{"compound": "W2CoB2", "space_group": "Immm", "system": "(100) surface, 4.7 Å film", "method": "PBEsol", "work function [eV]": 4.69}